Calculated properties

The (110) surface of LiI (Fm-3m) (10.5 Å film) was studied in RPBE (remark: doubtful: it includes the strain energy of another functional's geometry), where its surface energy equals 0.1 J/m².

Within GGA-PBE, a (100) slab of MgGeO3 (~11 Å thick, indexed on the ordered crystal's axes, outermost O replaced by Se) is found to have a work function of 4.4 eV.

Within GGA-PBEsol, InSbGaAl2As5 (Cm) (remark: doubtful: the cell and its end members may not have kept one structure) is found to have an energy of mixing from In2GaAl2As5 and Sb2GaAl2As5 in the Cm structure of 29.29 meV/atom.

Within GGA-PBE, Sn3Ag4In5 (Cm) is found to have a calculated band gap of 0.0 eV.

Within r2SCAN meta-GGA, the (100) surface plane of Au9HgSn2 (C2) (8.7 Å thick film) is found to have a density of states within about 0.2 eV of the Fermi level of 0.280 states/eV per atom.

Within r2SCAN meta-GGA, the (10-10) surface plane of InN (12.3 Å thick film) is found to have a surface energy of 1.4 J/m².

Within GGA-PBEsol, the (010) surface plane of Lu3Pt2NiBi3 (Imm2) (20.6 Å thick film) is found to have a mean distance to the nearest neighbour of 2.744 Å, a distance between the film's outermost nuclei of 18.64 Å and a shortest distance between two atoms of 2.622 Å.

Within MACE-MPA-0+D3(BJ) (machine-learned potential), a sheet of InGaSeTe (R3m) (3 layers) is found to have a cleavage energy of 0.4 J/m².